formula	space group	functional	estimated energy gap from the Eu²⁺ 5d level to the bottom of the conduction band [eV]
Al2Ca3Si3O12	Ia-3d, No. 230	r2SCAN+U, at the ground state's structure	0.84
melilite-type MgSr2Si2O7	-	r2SCAN+U, at the ground state's structure	0.06